Calculated properties

Crystal & Space group & System & Functional & Remark & Result \\
\hline
substitutional C at a site 0.3 Å below the Ru(10$\bar{1}$1) surface & - & C does not stay on-site when relaxed & r²SCAN+rVV10 on rescaled rev-vdW-DF2 geometries & the same calculation in rev-vdW-DF2 missed its lab check on pure metals & reaction energy for C substitution on the Ru site, consuming CH$_4$(g) and producing 2 H$_2$(g) and Ru(s) 2.44 eV; energy of segregation from the corresponding site 4.4 Å deep to this site (negative if favorable) -2.34 eV \\
cleavage of the Si–H bond in the Si(GeH$_3$)$_2$(OH)–H cluster model of SiGe by OH⁻ in aqueous solution & - & 3 extra explicit H2O, [etchant] = 1 M, associative pathway & LC-ωPBE-D3(BJ)/SMD//B3LYP-D4 & this method missed its lab check; the change with temperature is unreliable & base-10 logarithm of the per-bond Eyring rate in s⁻¹ at 80 °C and an etchant concentration of 1 mol L⁻¹ 3.4 \\
CoSi & P2$_1$3, no. 198 & C randomly substituted for Si, Si-site fraction 12%, overall site fraction 6.2/100 & r²SCAN on PBEsol geometries & - & approximate percentage of the projected density of states at E$_F$ on Co atoms 96 %; approximate percentage of the projected density of states at E$_F$ on Si atoms 3 %; approximate percentage of the projected density of states at E$_F$ on C atoms 1 % \\
Ta & Im$\bar{3}$m, no. 229 & exchange of a solute Ti atom with a neighboring Ta vacancy, hop length 2.86 Å, hop vector (0.5, 0.5, 0.5) in units of the lattice vectors a, b, c & PBEsol + a wind-force scattering model & the same calculation in r2SCAN missed its lab check; its sign is often wrong in transition metals & electron-wind coefficient K = Z*$_{wind}$ ρ for current along the jump (negative for a push along the electron flow) 60 micro-ohm cm \\
isolated K atom on substrate-free 1H-WSe$_2$ single layer with two side-by-side through-thickness Se divacancies & - & as adsorbed & r²SCAN+rVV10 & - & Bader partial charge of potassium 0.87 e; Hirshfeld spin population of K, N↑ − N↓ 0.00 Bohr magnetons; net spin moment 1 Bohr magnetons; closest K–Se distance 3.45 Å; closest K–W distance 3.67 Å \\
amorphous SiO$_2$ surface with an OH density of 4.1 nm⁻² & - & reaction O-H* + (O)2GaEt* → (O)3Ga* + C2H6 (later ligand exchange; following O-H* + GaEt3 → O-GaEt2* + C2H6 and then O-H* + O-GaEt2* → (O)2GaEt* + C2H6; the grafted Ga is bonded to two O of the surface), surface supercell of 1.45 nm² & HSE06-D3(BJ)//r²SCAN+rVV10 & not checked against measurements; may be largely strain; one patch of a glass that a learned potential made & E$_{rxn}$ to fully separated products 1.12 eV; reaction energy with products still adsorbed 0.76 eV; E$_{des}$ of the gaseous product 0.36 eV \\
wurtzite-type Al$_{0.75}$Sc$_{0.25}$N with lanthanum substituted on 8.33% of the cation sites & - & (0001) film, -2% biaxial strain, one Al$_{32}$Sc$_{12}$La$_4$N$_{48}$ SQS, lowest-barrier unconstrained switching path found, 48 f.u. & r2SCAN & not checked against measurements & polarisation switching barrier 59.8 meV per formula unit \\
gas-phase fragmentation of CFClBrI⁺ to I⁺ and neutral CFClBr & - & - & ωB97M-V//ωB97X-D3(BJ) & not checked against measurements & E$_{diss}$ at 0 K 2.41 eV \\
the gas-phase dissociative ionization e⁻ + GaMe(NHMe) → Ga(NHMe) + CH3⁺ + 2 e⁻ & - & - & B2GP-PLYP-D3(BJ)//ωB97X-D3(BJ) & not checked against measurements & 0 K thermochemical limit for the reaction 10.88 eV \\
isolated In⁰–Xe⁰ atom pair & - & putative electronic ground state & scalar-relativistic r²SCAN & - & highest occupied molecular orbital (HOMO) energy at r = 1.4 Å -2.66 eV; highest occupied molecular orbital (HOMO) energy at r = 1.5 Å -2.69 eV; highest occupied molecular orbital (HOMO) energy at r = 1.6 Å -2.71 eV; highest occupied molecular orbital (HOMO) energy at r = 1.8 Å -2.70 eV; highest occupied molecular orbital (HOMO) energy at r = 2 Å -2.69 eV; highest occupied molecular orbital (HOMO) energy at r = 2.2 Å -2.69 eV \\
gaseous NbH & - & name: niobium monohydride & ωB97M-V//ωB97X-D3(BJ) & - & change in cation energy upon geometry optimization from the neutral structure -0.02 eV \\
anatase TiO$_2$:Al (2 Al replacing Ti, 1 O vacancy, 8-formula-unit cell) & - & lowest-energy config. found, (001) film, ε$_{biaxial}$ = -2%, SG P1 & HSE06 on r²SCAN+rVV10 geometries & not checked against measurements; the anatase cell is partly reconstructed; functionals give different forms of the anatase cell & calculated bandgap 4.31 eV \\
wurtzite AlN with In on 4.17% of the cation sites and La on 4.17% of the cation sites & - & stress-free, one quasi-random Al44In2La2N48 cell & HSE06 & the same calculation in r2SCAN+rVV10 missed its lab check & squared thickness-mode coupling factor k_t² 6.5 % \\
hydroxylated hexagonal La2O3(0001), with 10.0 OH per nm² & - & surface O atom (bonded to 2 La, and to Hf of the adsorbate; 0.3 Å below the adsorbate-free surface's top heavy atom) beside the adsorbed product of the step O-H* + Hf(NMe2)4 → O-Hf(NMe2)3* + HNMe2, coverage 0.83 per nm² & r²SCAN ΔSCF on r²SCAN+rVV10 geometries & its lab check passed, but had no case like this; one of several forms of this termination; the surface is metastable, as it has a lower form; the product may have lower forms; a little less sure, as it converged slowly & oxygen 1s ionisation energy referred to the adsorbate-free surface's vacuum level after calibration against a single measured line 532.33 eV \\
gas-phase reaction Hf2F8 → 2 HfF4 & - & - & ωB97M(2)//PBE0-D3(BJ) & not checked against measurements & ΔH$_{diss}$ at 298 K 103.6 kJ mol⁻¹ \\
gaseous PbI3 & - & name: lead triiodide & ωB97M-V without VV10//ωB97X-D3(BJ) & - & dipole moment 1.58 D \\